First-principles data

BaYAgSeS2 in Cmcm was studied in r2SCAN+rVV10, where its energy separation between the two highest valence bands equals 0.00 eV.

Within r²SCAN, KCuPdSe5 in P21/m is found to have an energy separation between the two highest valence bands of 0.00 eV.

Ca2AlGeP in P21/m was studied in r²SCAN, where its energy separation between the two highest valence bands equals 0.21 eV.

NaCu3TiTe4 in P-43m was studied in r2SCAN+rVV10, where its energy separation between the two highest valence bands equals 0.00 eV.

Within r2SCAN+rVV10, Ba6Bi3P in P21/c is found to have an energy separation between the two highest valence bands of 0.00 eV.

Ra4PbF10 in R-3m was studied in r²SCAN, where its energy separation between the two highest valence bands equals 1.08 eV.

Within r²SCAN, Ac(OH)2Cl in Pnma is found to have an energy separation between the two highest valence bands of 0.02 eV.

C16H18Cl2O2Sn in P-1 was studied in r2SCAN+rVV10, where its energy separation between the two highest valence bands equals 0.05 eV.

Within r²SCAN, lithium hexahydroxostannate (Li2Sn(OH)6) in P21/c is found to have an energy separation between the two highest valence bands of 0.00 eV.

TeCl in C2/m was studied in r2SCAN+rVV10, where its energy separation between the two highest valence bands equals 0.33 eV.

Cs3GeAsSe5 in P21/c was studied in r2SCAN+rVV10, where its energy separation between the two highest valence bands equals 0.00 eV.

Within r²SCAN, lithium yttrium double tungstate (LiYW2O8) in P2/c is found to have an energy separation between the two highest valence bands of 0.00 eV.

Within r2SCAN+rVV10, RbPrIn2Br6 in R3 is found to have an energy separation between the two highest valence bands of 0.30 eV.

Pb(SeO3)2 in P21/c was studied in r²SCAN, where its energy separation between the two highest valence bands equals 0.18 eV.

Within r²SCAN, Sr3CaO4 in Cmmm is found to have an energy separation between the two highest valence bands of 0.00 eV.

Within r2SCAN+rVV10, Sr2GaO3Br in P4/nmm is found to have an energy separation between the two highest valence bands of 0.00 eV.

RbCuSe4 in P212121 was studied in r2SCAN+rVV10, where its energy separation between the two highest valence bands equals 0.00 eV.

Within r2SCAN+rVV10, C6H10N4O6 in C2/c is found to have an energy separation between the two highest valence bands of 0.00 eV.

Within r²SCAN, Cs2ZrGe3O9 in P63/m is found to have an energy separation between the two highest valence bands of 0.00 eV.

MgZnS2 in Cm was studied in r²SCAN, where its energy separation between the two highest valence bands equals 0.00 eV.

Within r2SCAN+rVV10, Sr2SnTe3 in Immm is found to have an energy separation between the two highest valence bands of 0.77 eV.

zinc chromate(VI) (ZnCrO4) in P21/c was studied in r²SCAN, where its energy separation between the two highest valence bands equals 0.00 eV.

Mo2Se3S in P-6m2 was studied in r2SCAN+rVV10, where its energy separation between the two highest valence bands equals 0.01 eV.

Within r2SCAN+rVV10, Fr3H2Br in P-3m1 is found to have an energy separation between the two highest valence bands of 0.48 eV.